DFT results

[r²SCAN] monoclinic BiCu₃Se₄ (C2/m): formation energy = -0.16 eV per atom
[GGA-PBEsol] orthorhombic WB₂ (Pmmn): formation energy = -0.39 eV per atom
[r²SCAN+D3(BJ)-ATM] monoclinic HgLi₂SiS₃Te (Cm): formation energy = -0.91 eV per atom
[HSE] rhombohedral AlIrF₆ (R3̄): formation energy = -2.59 eV per atom
[r²SCAN] monoclinic Sn₃Zn₂O₈ (C2/m): formation energy = -1.69 eV per atom
[LDA] monoclinic Ga₂SbB₂P₅ (Cm): formation energy = -0.07 eV per atom
[r²SCAN] tetragonal InRhSc₄ (P4/mmm): formation energy = -0.55 eV per atom
[LDA] Mg2Sc2N2SO (I4/mmm): formation energy = -1.99 eV per atom